Simulation summary

Q: What does r2SCAN give for V3Au2 (I4/mmm)?
A: The position of the reflectivity dip is 660 nm and the reflectance at the dip is 57 %.